DFT results

alpha-ZnCl2; r2SCAN+D4; principal component of the electric field gradient at the chlorine nucleus: -12.19 10²¹ V/m²; chlorine quadrupole asymmetry parameter: 0.84; ³⁵Cl nuclear quadrupole resonance frequency: 13.37 MHz; CQ(³⁵Cl): 24.08 MHz